DFT results

C6Cl2N2S4 (space group P21/c, No. 14), at p = 4 GPa; r2SCAN+D3(BJ); maximum distance from Cl to its first-shell neighbors: 1.702 Å; relative volume variation: -15.01 %
C4H5ClN2O4 (space group P21/c, No. 14), at p = 1.5 GPa; HSE06+D3; maximum distance from Cl to its first-shell neighbors: 1.437 Å; relative volume variation: -6.699 %
Pb2HgS2Cl2 (space group C2/m, No. 12), +1% biaxial strain parallel to (001); HSE; maximum distance from Cl to its first-shell neighbors: 3.789 Å; strain component in the direction normal to (001): 0.178 %
Cl (space group Cmce, No. 64), at p = 6 GPa; HSE06+D3; maximum distance from Cl to its first-shell neighbors: 1.968 Å; relative volume variation: -32.72 %
ordered Ge2ZnO2Br1.5Cl0.5 (space group P1, No. 1); r2SCAN+rVV10; maximum distance from Cl to its first-shell neighbors: 2.439 Å
C4Cl6 (space group C2/m, No. 12), at p = 6 GPa; HSE06+D3; maximum distance from Cl to its first-shell neighbors: 1.750 Å; relative volume variation: -36.94 %
CCl2F2 (space group Fdd2, No. 43), at p = 2 GPa; HSE06+D3; maximum distance from Cl to its first-shell neighbors: 1.732 Å; relative volume variation: -16.75 %
CCl3F3Si (space group C2/m, No. 12), at p = 6 GPa; HSE06+D3; maximum distance from Cl to its first-shell neighbors: 1.986 Å; relative volume variation: -26.39 %
C9H4Cl3IO (space group P-1, No. 2), at p = 1.5 GPa; r2SCAN+D3(BJ); maximum distance from Cl to its first-shell neighbors: 1.726 Å; relative volume variation: -9.815 %
tantalum gallium chloride (Ta2GaCl6) (space group C2/m, No. 12), -1% biaxial strain parallel to (001); r2SCAN+rVV10; maximum distance from Cl to its first-shell neighbors: 2.543 Å; strain component in the direction normal to (001): 0.379 %
C12H16Cl2AuN4O2 (space group P-1, No. 2); r2SCAN+D3(BJ); maximum distance from Cl to its first-shell neighbors: 2.668 Å
YBrClI (space group P-1, No. 2); r2SCAN+D3(BJ); maximum distance from Cl to its first-shell neighbors: 3.457 Å
osmium chloride (OsCl4) (space group Cmmm, No. 65), +2% biaxial strain parallel to (001); HSE06+D3; maximum distance from Cl to its first-shell neighbors: 2.376 Å; strain component in the direction normal to (001): -0.154 %
C10H8Cl2AgI2N2 (space group P-1, No. 2), -2.4% biaxial strain parallel to (001); r2SCAN+D3(BJ); maximum distance from Cl to its first-shell neighbors: 2.669 Å; strain component in the direction normal to (001): 1.585 %
C2Cl16Si6 (space group P-1, No. 2), at p = 4.5 GPa; r2SCAN+D3(BJ); maximum distance from Cl to its first-shell neighbors: 2.020 Å; relative volume variation: -16.90 %